According to r2SCAN, trigonal Ti₄Sn₂CN (space group P3̄m1) has an electrons per atom (filled shells, Ti 3d) of 2.8, a band centre from the Fermi level (filled shells, Ti 3d) of -2.63 eV, an electrons per atom (filled shells, Sn 5s) of 1.4, a band centre from the Fermi level (filled shells, Sn 5s) of -7.91 eV, an electrons per atom (filled shells, Sn 5p) of 2.9 and a band centre from the Fermi level (filled shells, Sn 5p) of -3.69 eV.

According to r2SCAN, Ti3Ru4Ga (space group R-3m) has an electrons per atom (filled shells, Ti 3d) of 2.7, a band centre from the Fermi level (filled shells, Ti 3d) of -2.29 eV, an electrons per atom (filled shells, Ru 4d) of 7.4, a band centre from the Fermi level (filled shells, Ru 4d) of -2.39 eV, an electrons per atom (filled shells, Ga 4s) of 1.1 and a band centre from the Fermi level (filled shells, Ga 4s) of -7.17 eV.

According to r2SCAN, triclinic BaAg₂AlF₈ (space group P1̄) has an electrons per atom (filled shells, F 2p) of 5.7 and a band centre from the valence band top (filled shells, F 2p) of -3.60 eV.

According to r2SCAN, rhombohedral TlClO₃ (space group R3m) has an electrons per atom (filled shells, Tl 6s) of 1.9, a band centre from the valence band top (filled shells, Tl 6s) of -2.25 eV, an electrons per atom (filled shells, Tl 6p) of 0.5, a band centre from the valence band top (filled shells, Tl 6p) of -3.31 eV, an electrons per atom (filled shells, Cl 3p) of 2.4 and a band centre from the valence band top (filled shells, Cl 3p) of -6.68 eV.

According to r2SCAN+rVV10, Rb2AgCdCl5 (space group Cmc21) has an electrons per atom (filled shells, Cl 3p) of 5.7 and a band centre from the valence band top (filled shells, Cl 3p) of -2.40 eV.

At the r2SCAN+rVV10 level, monoclinic Tl₃CeU₂Te₆ (space group C2/m) shows an electrons per atom (filled shells, U 6d) of 2.1, an electrons per atom (filled shells, U 5f) of 3.2, a band centre from the valence band top (filled shells, U 5f) of -0.33 eV, an electrons per atom (filled shells, Te 5s) of 1.7, a band centre from the valence band top (filled shells, Te 5s) of -11.18 eV and an electrons per atom (filled shells, Te 5p) of 4.4.

According to r2SCAN, rhombohedral K₂Sn(BO₃)₂ (space group R3̄m) has an electrons per atom (filled shells, B 2p) of 1.0, a band centre from the valence band top (filled shells, B 2p) of -4.70 eV, an electrons per atom (filled shells, O 2p) of 5.0 and a band centre from the valence band top (filled shells, O 2p) of -2.98 eV.

According to r2SCAN, MnPt4CuGa2 (space group P4/mmm) has an electrons per atom (filled shells, Mn 3d) of 5.5, a band centre from the Fermi level (filled shells, Mn 3d) of -3.30 eV, an electrons per atom (filled shells, Pt 5d) of 9.1, a band centre from the Fermi level (filled shells, Pt 5d) of -3.69 eV, an electrons per atom (filled shells, Cu 3d) of 9.7 and a band centre from the Fermi level (filled shells, Cu 3d) of -2.58 eV.

At the r2SCAN level, orthorhombic BaNi₅As₂ (space group Immm) shows an electrons per atom (filled shells, As 4p) of 4.0 and a band centre from the Fermi level (filled shells, As 4p) of -4.73 eV.

According to r2SCAN, tetragonal MnAu₄Bi (space group P4/mmm) has an electrons per atom (filled shells, Mn 3d) of 5.4, a band centre from the Fermi level (filled shells, Mn 3d) of -3.49 eV, an electrons per atom (filled shells, Au 5d) of 9.7, a band centre from the Fermi level (filled shells, Au 5d) of -4.62 eV, an electrons per atom (filled shells, Bi 6s) of 2.0 and a band centre from the Fermi level (filled shells, Bi 6s) of -11.06 eV.

According to r2SCAN+rVV10, triclinic C₁₃H₉IN₂O₆ (space group P1̄) has an electrons per atom (filled shells, C 2p) of 2.6, a band centre from the valence band top (filled shells, C 2p) of -5.14 eV, an electrons per atom (filled shells, H 1s) of 0.6, a band centre from the valence band top (filled shells, H 1s) of -6.38 eV, an electrons per atom (filled shells, O 2p) of 4.6 and a band centre from the valence band top (filled shells, O 2p) of -3.32 eV.

At the r2SCAN level, monoclinic La₄B₆O₁₅ (space group C2/c) shows an electrons per atom (filled shells, O 2p) of 4.8 and a band centre from the valence band top (filled shells, O 2p) of -2.62 eV.

At the r2SCAN level, monoclinic Ce₂BeSiC (space group P2₁/m) shows an electrons per atom (filled shells, Ce 5d) of 2.1, an electrons per atom (filled shells, Ce 4f) of 1.0, a band centre from the Fermi level (filled shells, Ce 4f) of -0.49 eV, an electrons per atom (filled shells, Si 3p) of 2.9, a band centre from the Fermi level (filled shells, Si 3p) of -1.83 eV and an electrons per atom (filled shells, C 2p) of 3.1.

According to r2SCAN, hexagonal PdAg₂Zn₆ (space group P6̄2m) has an electrons per atom (filled shells, Pd 4d) of 9.6, a band centre from the Fermi level (filled shells, Pd 4d) of -3.43 eV, an electrons per atom (filled shells, Ag 4d) of 9.9, a band centre from the Fermi level (filled shells, Ag 4d) of -5.53 eV, an electrons per atom (filled shells, Zn 3d) of 10 and a band centre from the Fermi level (filled shells, Zn 3d) of -7.73 eV.

According to r2SCAN, rhombohedral CaBi₂ScO₆ (space group R3) has an electrons per atom (filled shells, O 2p) of 5.0 and a band centre from the valence band top (filled shells, O 2p) of -2.80 eV.

According to r2SCAN+U, monoclinic RbMnP₂O₇ (space group P2₁/c) has an electrons per atom (filled shells, Rb 4p) of 6.0, a band centre from the valence band top (filled shells, Rb 4p) of -8.66 eV, an electrons per atom (filled shells, Mn 3d) of 4.8, a band centre from the valence band top (filled shells, Mn 3d) of -3.32 eV, an electrons per atom (filled shells, P 3p) of 1.1 and a band centre from the valence band top (filled shells, P 3p) of -5.57 eV.

At the r2SCAN level, tetragonal Ag₈Te (space group I4/mmm) shows an electrons per atom (filled shells, Ag 4d) of 9.9, a band centre from the Fermi level (filled shells, Ag 4d) of -4.72 eV, an electrons per atom (filled shells, Te 5s) of 1.9, a band centre from the Fermi level (filled shells, Te 5s) of -11.86 eV, an electrons per atom (filled shells, Te 5p) of 4.7 and a band centre from the Fermi level (filled shells, Te 5p) of -3.79 eV.

According to r2SCAN, TaPt3 (space group P63/mmc) has an electrons per atom (filled shells, Ta 5d) of 3.8, a band centre from the Fermi level (filled shells, Ta 5d) of -3.89 eV, an electrons per atom (filled shells, Pt 5d) of 8.9 and a band centre from the Fermi level (filled shells, Pt 5d) of -4.04 eV.

At the r2SCAN level, Ag(AsF6)F (space group Imma) shows an electrons per atom (filled shells, F 2p) of 5.5 and a band centre from the valence band top (filled shells, F 2p) of -2.97 eV.

According to r2SCAN, Rh4PtGa (space group Cmmm) has an electrons per atom (filled shells, Rh 4d) of 8.2, a band centre from the Fermi level (filled shells, Rh 4d) of -2.85 eV, an electrons per atom (filled shells, Pt 5d) of 8.8, a band centre from the Fermi level (filled shells, Pt 5d) of -3.74 eV, an electrons per atom (filled shells, Ga 4s) of 1.1 and a band centre from the Fermi level (filled shells, Ga 4s) of -7.43 eV.

According to r2SCAN+U, monoclinic W₅O₁₁(PO₄)₂ (space group P2₁) has an electrons per atom (filled shells, W 5d) of 3.1, a band centre from the Fermi level (filled shells, W 5d) of -6.46 eV, an electrons per atom (filled shells, P 3p) of 1.0, a band centre from the Fermi level (filled shells, P 3p) of -7.68 eV, an electrons per atom (filled shells, O 2p) of 4.9 and a band centre from the Fermi level (filled shells, O 2p) of -5.22 eV.

According to r2SCAN, orthorhombic Ca₆Cu₂Au (space group Immm) has an electrons per atom (filled shells, Cu 3d) of 9.9, a band centre from the Fermi level (filled shells, Cu 3d) of -3.11 eV, an electrons per atom (filled shells, Au 5d) of 9.9 and a band centre from the Fermi level (filled shells, Au 5d) of -4.43 eV.

At the r2SCAN level, Zr3RhAl3Ge2 (space group P-62m) shows an electrons per atom (filled shells, Zr 4d) of 3.1, a band centre from the Fermi level (filled shells, Zr 4d) of -2.53 eV, an electrons per atom (filled shells, Rh 4d) of 8.4, a band centre from the Fermi level (filled shells, Rh 4d) of -3.47 eV, an electrons per atom (filled shells, Al 3p) of 2.2 and a band centre from the Fermi level (filled shells, Al 3p) of -4.05 eV.

According to r2SCAN, tetragonal Ca₂PdCu₄Ga₃ (space group P4̄m2) has an electrons per atom (filled shells, Ga 4p) of 2.8 and a band centre from the Fermi level (filled shells, Ga 4p) of -2.62 eV.

According to r2SCAN+U, cubic GaPuF₆ (space group Fm3̄m) has an electrons per atom (filled shells, Ga 4s) of 0.4, a band centre from the valence band top (filled shells, Ga 4s) of -8.78 eV, an electrons per atom (filled shells, Ga 4p) of 0.5, a band centre from the valence band top (filled shells, Ga 4p) of -6.86 eV, an electrons per atom (filled shells, Pu 6d) of 0.8 and a band centre from the valence band top (filled shells, Pu 6d) of -5.64 eV.

At the r2SCAN level, hexagonal ScAuSi (space group P6₃mc) shows an electrons per atom (filled shells, Sc 3d) of 1.9, a band centre from the Fermi level (filled shells, Sc 3d) of -3.20 eV, an electrons per atom (filled shells, Au 5d) of 9.5, a band centre from the Fermi level (filled shells, Au 5d) of -6.45 eV, an electrons per atom (filled shells, Si 3p) of 3.4 and a band centre from the Fermi level (filled shells, Si 3p) of -4.08 eV.

According to r2SCAN, triclinic K₃Tl(IO₃)₆ (space group P1̄) has an electrons per atom (filled shells, K 3p) of 6.0, a band centre from the valence band top (filled shells, K 3p) of -10.93 eV, an electrons per atom (filled shells, Tl 6s) of 0.8, a band centre from the valence band top (filled shells, Tl 6s) of -5.48 eV, an electrons per atom (filled shells, Tl 6p) of 0.8 and a band centre from the valence band top (filled shells, Tl 6p) of -3.69 eV.

At the r2SCAN level, monoclinic Na₃PtO₄ (space group P2/c) shows an electrons per atom (filled shells, Pt 5d) of 7.4, a band centre from the valence band top (filled shells, Pt 5d) of -4.47 eV, an electrons per atom (filled shells, O 2p) of 5.0 and a band centre from the valence band top (filled shells, O 2p) of -2.80 eV.

According to r2SCAN+rVV10, orthorhombic RbFe₂Te₃ (space group Cmcm) has an electrons per atom (filled shells, Rb 4p) of 6.0, a band centre from the valence band top (filled shells, Rb 4p) of -11.34 eV, an electrons per atom (filled shells, Fe 3d) of 6.6, a band centre from the valence band top (filled shells, Fe 3d) of -3.25 eV, an electrons per atom (filled shells, Te 5s) of 1.9 and a band centre from the valence band top (filled shells, Te 5s) of -10.95 eV.

According to r2SCAN, orthorhombic V₆WCr (space group Cmmm) has an electrons per atom (filled shells, V 3d) of 4.0, a band centre from the Fermi level (filled shells, V 3d) of -1.46 eV, an electrons per atom (filled shells, W 5d) of 5.2, a band centre from the Fermi level (filled shells, W 5d) of -2.22 eV, an electrons per atom (filled shells, Cr 3d) of 5.2 and a band centre from the Fermi level (filled shells, Cr 3d) of -1.75 eV.

According to r2SCAN, Ta5VMo4 (space group P4/mmm) has an electrons per atom (filled shells, Ta 5d) of 3.9, a band centre from the Fermi level (filled shells, Ta 5d) of -2.06 eV, an electrons per atom (filled shells, V 3d) of 3.8, a band centre from the Fermi level (filled shells, V 3d) of -1.56 eV, an electrons per atom (filled shells, Mo 4d) of 5.3 and a band centre from the Fermi level (filled shells, Mo 4d) of -2.01 eV.

According to r2SCAN, orthorhombic LaPd₂Cu₃ (space group Cmmm) has an electrons per atom (filled shells, La 5d) of 2.1, a band centre from the Fermi level (filled shells, La 5d) of -3.08 eV, an electrons per atom (filled shells, La 4f) of 0.2, a band centre from the Fermi level (filled shells, La 4f) of -2.45 eV, an electrons per atom (filled shells, Pd 4d) of 9.4 and a band centre from the Fermi level (filled shells, Pd 4d) of -3.20 eV.